When one Kr atom in low-density non-crystalline SiO₂ (at the migration bottleneck of one glass model, inside a ring with 8 Si and 8 O members, centred 2.72 Å from the nearest atom before gas insertion, tightest contact 2.95 Å from guest Kr to host O) is calculated with transition-state theory on r2SCAN+rVV10 (remark: not checked against measurements; the glass is a bond-switching model; may hold only below about 10^5 Pa; uncertain by an order of magnitude or more; a real film may be far more permeable), the log10 of the permeability in mol/(m s Pa) (that cell's, dilute gas, 25 °C) is -16.5.
We ran transition-state theory on PBE0-D3(BJ) on r2SCAN+rVV10 geometries on one NO molecule in a-SiOCN (11 at.% H, Si₄₀O₄₀N₁₈C₁₀H₁₄ supercell) (remark: not checked against measurements; the glass is a bond-switching model; the search can miss sites where the gas takes an electron or reacts; uncertain by an order of magnitude or more; a real film may be far more permeable; in some cells the top is approximate, as no saddle converged, or the gas only turns or shifts at the saddle) and found that its log10 of the permeability in mol/(m s Pa) (dilute gas, 200 °C, median over 5 cells) is -21.5 and its log10 of the permeability in mol/(m s Pa) (dilute gas, 400 °C, median over 5 cells) is -19.6.
When one NO molecule in Si₃₀C₁₀O₅₅H₃₀ supercell representing OSG (SiCOH) with 1 terminal methyl per 3 Si (diffusion bottleneck in a single cell, Si12O12 ring, centred 1.24 Å from the closest atom of the pristine glass, closest contact O···H at 2.21 Å) is calculated with transition-state theory on r2SCAN+rVV10 (remark: not checked against measurements; the glass is a bond-switching model; the search can miss sites where the gas takes an electron or reacts; the top is approximate, as no saddle converged; uncertain by an order of magnitude or more; a real film may be far more permeable), the log10 of the permeability in mol/(m s Pa) (that cell's, dilute gas, 25 °C) is -22.3, the log10 of the permeability in mol/(m s Pa) (that cell's, dilute gas, 200 °C) is -19.6 and the log10 of the permeability in mol/(m s Pa) (that cell's, dilute gas, 400 °C) is -18.2.
When one NH3 molecule in Si₂₇C₁₈O₄₅H₅₄ model of porous organosilicate glass (SiCOH) with two methyls for every three silicon atoms is calculated with transition-state theory on PBE0-D3(BJ) on r2SCAN+rVV10 geometries (remark: not checked against measurements; the glass is a bond-switching model; uncertain by an order of magnitude or more; a real film may be far more permeable; in some cells what the saddle joins is unconfirmed, or one of the path's saddles is unconfirmed, so the barrier may be too low, or a lower path may be missing, or the top is approximate, as no saddle converged), the log10 of the permeability in mol/(m s Pa) (dilute gas, 25 °C, median over 5 cells) is -11.1, the log10 of the permeability in mol/(m s Pa) (dilute gas, 200 °C, median over 5 cells) is -12.1 and the log10 of the permeability in mol/(m s Pa) (dilute gas, 400 °C, median over 5 cells) is -12.5.